Calculated properties

Crystal  Functional  Result
interfacial Si hop in Si(110)/SiO₂ (model B, path O-Si⁴⁺-O around site 6, θ(Si-O-Si) = 129°, 150°)  HSE  E_f (relative to the atom in c-Si) 3.09 eV
S hopping along Si²⁺-O-Si⁴⁺ at a Si(001)/SiO2 interface, model A (across 15: Si-O-Si 142°)  HSE  E_f (relative to the atom in c-Si) 1.13 eV; hop reaction energy (E_FS − E_IS) 0.400 eV; energy barrier for the hop 0.86 eV
diffusion of antimony via Si⁰–Si²⁺–O in Si(001)/SiO₂ interface model B (entry 30, d(Si–Si) = 2.37 Å, ∠Si–O–Si = 143°)  HSE06 (CP2K, on relaxed structures)  E_f (relative to the atom in c-Si) 2.38 eV
C hopping along Ge(for Si⁴⁺)-O-Si⁴⁺ in amorphous SiO2, model A (across 31: Si-O-Si 142°)  HSE  E_f (relative to the atom in c-Si) 3.76 eV; hop reaction energy (E_FS − E_IS) 0.700 eV
H hopping along P(for O)-Si⁴⁺-CH2(for O) in amorphous SiO2, model E (around 31: Si-O-Si 120° and 120°)  HSE06 (VASP, on relaxed structures, arrangements: 3)  E_f (relative to the atom in c-Si) -2.92 eV
interfacial boron migration via the Si⁰-Si²⁺-O route in Si(001)/SiO₂ (structural model A, entry 34, d_Si-Si = 2.38 Å, θ_Si-O-Si = 142°)  HSE  E_f (relative to the atom in c-Si) 2.67 eV; hop reaction energy (E_FS − E_IS) -0.470 eV; energy barrier for the hop 0.19 eV
I hopping along Si⁴⁺-O-Si⁴⁺ in amorphous SiO2, model A (across 3: Si-O-Si 123°)  HSE  E_f (relative to the atom in c-Si) -1.05 eV
interfacial fluorine migration via the Si⁰-Si²⁺-O route in Si(001)/SiO₂ (structural model A, entry 22, d_Si-Si = 2.38 Å, θ_Si-O-Si = 139°)  HSE  E_f (relative to the atom in c-Si) -1.06 eV
O hopping along Si⁰-Si²⁺-O at a Si(001)/SiO2 interface, model B (entry 12: Si-Si 2.34 Å, Si-O-Si 138°)  HSE  E_f (relative to the atom in c-Si) -0.81 eV
As hopping along O-Si⁴⁺-O at a Si(111)/SiO2 interface, model B (around 20: Si-O-Si 138° and 147°)  HSE06 (VASP, on relaxed structures)  E_f (relative to the atom in c-Si) 3.05 eV
P migration along Ge-O-Si³⁺ with Ge substituting for Si³⁺ at the Si(111)/SiO₂ interface (model A, across site 36, Si-O-Si angle 152°)  HSE06 (VASP, on a learned potential's structure, mesh: 2)  E_f (relative to the atom in c-Si) 2.40 eV
Ga hopping along Si⁰-Si³⁺-O at a Si(110)/SiO2 interface, model A (entry 34: Si-Si 2.42 Å, Si-O-Si 143°)  HSE  E_f (relative to the atom in c-Si) 2.15 eV; hop reaction energy (E_FS − E_IS) 0.350 eV; energy barrier for the hop 1.74 eV
Na hopping along Si²⁺-O-Si⁴⁺ at a Si(001)/SiO2 interface, model A (across 15: Si-O-Si 142°)  r²SCAN (CP2K, on a learned potential's structure)  E_f (relative to the atom in c-Si) -3.01 eV
P hopping along Si³⁺-O-Si³⁺ at a Si(110)/SiO2 interface, model A (across 29: Si-O-Si 150°)  HSE  E_f (relative to the atom in c-Si) 3.56 eV
O-to-O hop of magnesium past substitutional Sn on the Si⁴⁺ site in model B of the Si(110)–SiO₂ interface (Si–O–Si bond angles 138° and 142° around site 20)  HSE06 (CP2K, on relaxed structures)  E_f (relative to the atom in c-Si) -6.80 eV
elementary S diffusion step along Si⁰→Si²⁺→Ge (Ge-for-O substitution) at the interface of SiO₂ with (001)-oriented silicon (model B, entry 45, 2.33 Å Si–Si bond, 149° Si–O–Si angle)  PET-MAD (a learned potential)  E_f (relative to the atom in c-Si) -0.88 eV